At the DFT-PBEsol level, CdHfSi2O7 (space group C2) shows a mean atomic volume of 12.3 Å3/atom.

At the DFT (LDA) level, ordered GaTe0.5Se0.5 (space group Ima2, No. 46) (+3% biaxial strain in the (001) plane) shows a mean atomic volume of 24.4 Å3/atom.

According to PET-OMat-S (machine-learned potential), MnNbZn4 (space group F-43m, No. 216) has a lowest q = 0 optical phonon frequency ν_opt (minus sign if imaginary) of 79.76 cm-1.

According to DFT-PBEsol, MgCdSn4O6 (space group Pm) has a mean atomic volume of 17.4 Å3/atom.

At the HSE03 level, Ti2Fe2Rh2InAl (space group P-4m2) shows a mean atomic volume of 13.7 Å3/atom.

According to SevenNet-0 (machine-learned potential), Al7P5Sb2 (space group R3m, No. 160) has a mean atomic volume of 22.9 Å3/atom.

According to SevenNet-l3i5 (machine-learned potential), CdMg7S6Se2 (space group P3m1, No. 156) has an isotropic shear modulus μ (Hill approximation) of 17.50 GPa, a VRH-averaged elastic modulus E of 47.20 GPa, an elastic constant C11 of 77.34 GPa, an elastic constant C12 of 43.39 GPa, an elastic constant C13 of 34.82 GPa and an elastic constant C33 of 86.73 GPa.

At the LAK level, AuVF6 (space group R-3, No. 148) shows a mean atomic volume of 13.6 Å3/atom.